First-principles data

Within PBE0+D4, beta-NaFeO2-type MgSiN<sub>2</sub> is found to have a computed widest DOS gap near the Fermi level E<sub>F</sub> of 6.229 eV and a computed HOMO-LUMO gap of 6.229 eV. As measured, it has a band gap of 5.6 eV (X-ray emission and absorption).
Within vdW-DF-C09, luzonite-type InGa<sub>3</sub>As<sub>4</sub> is found to have a mean atomic volume of 24.6 Å³ per atom.
Within SCAN, a neutral Se vacancy in a sheet of HfSSe (36-atom cell, from the pure elements) (remark: doubtful: it includes the strain energy of another functional's geometry) is found to have a formation enthalpy of 3.43 eV.
The (001) surface of monoclinic ZrO2 [P21/c] (10.4 Å film) was studied in HSE06@PBE, where its valence band maximum below the vacuum level equals 8.26 eV.
Within GGA-PBE, PbTi<sub>3</sub> [No. 194] (remark: doubtful: it includes the strain energy of another functional's geometry) is found to have a ΔH<sub>f</sub> of -0.03 eV atom⁻¹.
A (100) slab of ε-Cu<sub>3</sub>Sn [No. 59] (8.5 Å thick film) was studied in PET-OMat-S (machine-learned potential), where its surface energy γ equals 0.96 J m-2.
ZnCuAl<sub>4</sub>O<sub>8</sub> [No. 216] was studied in r²SCAN (remark: doubtful), where its density of electronic states g(E) within roughly 0.4 eV on either side of the Fermi level equals 0.220 states/eV per atom and its spin polarization around the Fermi energy equals -98.32 %.
Within vdW-DF-cx, a neutral germanium vacancy (V<sub>Ge</sub>) in hexagonal-diamond Ge [No. 194] (48-atom cell, chemical potentials of the pure elements) (remark: doubtful: it includes the strain energy of another functional's geometry) is found to have a formation enthalpy of 1.59 eV. When Ge (diamond cubic, Fd-3m) is measured, the vacancy formation energy is 2 eV (approximate, charged vacancies, quenching).
Within HSE06@PBE, a (10-10) slab of 6H-ZnS (4.4 Å thick film) is found to have a CBM depth below vacuum of 3.87 eV. Measurements on ZnS (phase not stated) find an electron affinity of 3.9 eV (300 K).
Within HSE06@PBE, a (100) slab of Ga<sub>3</sub>PAs<sub>2</sub> [No. 44] (4.0 Å thick film) is found to have a CBM depth below vacuum of 3.42 eV.
Gallium at the nickel position (Ga<sub>Ni</sub>) in MnNiF<sub>4</sub> [No. 65] (1 out of 4) was studied in r²SCAN, where its total spin magnetic moment of the cell equals 15 μ_B and its maximum local spin moment equals 4.206 μ_B.
Within r2SCAN+D4, the (11-20) surface of wurtzite MgTe [P63mc] (9.2 Å film) is found to have a CBM depth below vacuum of 2.85 eV.
Mg<sub>2</sub>SnO<sub>2</sub>Se<sub>2</sub> [No. 8] was studied in SevenNet-l3i5 (machine-learned potential), where its ω<sub>max</sub>(Γ) of the simulation cell equals 696.8 cm⁻¹.
WMoO<sub>6</sub> [No. 51] was studied in GGA-PBEsol, where its unit-cell parameter a equals 7.496 Å, its lattice parameter b equals 3.768 Å, its c lattice constant equals 7.897 Å, its density equals 5.595 g/cc, its mean distance to the closest neighbouring atom equals 1.819 Å and its average distance from Mo to its 5 nearest neighbors equals 1.861 Å.
Within PET-MAD-S 1.6 (machine-learned potential), Al<sub>6</sub>P<sub>5</sub>As [No. 25] is found to have a mean atomic volume of 20.9 Å³ per atom.
The (010) surface of Au2O3 [Fdd2] (6.4 Å film) was studied in HSE06@PBE (remark: doubtful: the step to a band edge, which was taken from another method's bands, may not hold here), where its computed direct band gap equals 1.066 eV.
Within optB88-vdW, a thin (110)-oriented layer of ScS (~11 Å thick, outermost Sc replaced by In) is found to have a density of electronic states g(E) within roughly 0.2 eV on either side of the Fermi level of 0.346 states/eV per atom.
A (10-10) slab of CoNi [No. 166] (5.6 Å thick film) was studied in SevenNet-0 (machine-learned potential), where its surface energy γ equals 2.17 J m-2.
Within PBEsol+D3(BJ), Ge<sub>2</sub>SnN<sub>4</sub> [No. 6] (remark: doubtful) is found to have a directionally averaged hole effective mass (harmonic mean) of 3.852 m0.
Within HSE06@PBE, a (100) slab of Zn<sub>3</sub>SeTe<sub>2</sub> [No. 44] (4.2 Å thick film) is found to have a valence band maximum below the vacuum level of 6.06 eV.
A 2D sheet of MgSn<sub>3</sub>O<sub>4</sub> [No. 25] (2 layers thick) was studied in r2SCAN+rVV10 (remark: doubtful), where its valence band maximum below the vacuum level equals 5.07 eV.
The (010) surface of AuCuSn8 [C222] (11.6 Å film) was studied in r²SCAN, where its E<sub>vac</sub> − E<sub>F</sub> equals 4.12 eV.
Within SevenNet-l3i5+D3(BJ) (machine-learned potential), Ba2Sr3Ta2Nb2O15 [P3m1] is found to have a G<sub>VRH</sub> of 28.32 GPa, a VRH Young's modulus of 78.88 GPa and an ω<sub>max</sub>(Γ) of the simulation cell of 847.9 cm⁻¹.
The (010) surface of Al3InN4 [Cm] (8.0 Å film) was studied in HSE06, where its CBM depth below vacuum equals 3.38 eV.
Within r²SCAN, a neutral germanium vacancy (V<sub>Ge</sub>) (site 8 of 9) in SnGe<sub>9</sub> [No. 8] (30 atoms per supercell) is found to have a density of electronic states g(E) within roughly 0.4 eV on either side of the Fermi level of 0.190 states/eV per atom.
Within PET-OMat-S (machine-learned potential), GeSi<sub>2</sub> [No. 15] is found to have a mean atomic volume of 21.4 Å³ per atom.
Within GGA-PBE, the (100) surface of PbSi4Ge5 [I-4m2] (6.1 Å film) (remark: doubtful: the cells may differ in a second way, such as a distortion that only some of them made, so their differences needn't come from the stated change) is found to have a surface energy γ of 0.76 J m-2.
Neutral hydrogen in an interstitial position (H<sub>i</sub>) in LaOI [No. 129] (24-atom cell, chemical potentials of the pure elements) was studied in PBE+D3(BJ), where its formation enthalpy equals 2.75 eV.
A (110) slab of zinc-blende NbN (8.4 Å thick film) was studied in LDA, where its E<sub>vac</sub> − E<sub>F</sub> equals 4.49 eV. When NbN (phase not stated) is measured, the work function is 3.92 eV.
A (11-20) slab of InGaAlN<sub>3</sub> [No. 156] (4.9 Å thick film) was studied in GGA-PBEsol, where its surface energy γ equals 1.76 J m-2.
Within GGA-PBE, Pb<sub>7</sub>S<sub>6</sub>Se [No. 12] is found to have a compression modulus of 52 GPa.
Within GGA-PBE, a (11-20) slab of Li<sub>2</sub>CdZnP<sub>2</sub> [No. 160] (8.4 Å thick film) is found to have a valence band maximum below the vacuum level of 4.21 eV.